First-principles data

With r2SCAN+rVV10, we obtain for SbAs (R-3m) a ΔV_vac across the monolayer of 0.37 eV, a geometric thickness of one layer (without vdW radii) of 1.49 Å, a monolayer strain on release from the crystal of -5.9 %, a bulk interlayer spacing of 3.67 Å and a shortest interlayer contact of 3.17 Å.

Calculations on monoclinic ZrHfSeS5 (Pm, No. 6) with r2SCAN+rVV10 yield a ΔV_vac across the monolayer of 0.23 eV, a geometric thickness of one layer (without vdW radii) of 6.11 Å, a monolayer strain on release from the crystal of 0.0 %, a bulk interlayer spacing of 9.13 Å and a shortest interlayer contact of 3.66 Å.

With r2SCAN+rVV10, we obtain for hexagonal SnSeS (P63mc, No. 186) a ΔV_vac across the monolayer of 0.30 eV, a geometric thickness of one layer (without vdW radii) of 3.04 Å, a monolayer strain on release from the crystal of -0.2 %, a bulk interlayer spacing of 6.12 Å and a shortest interlayer contact of 3.76 Å.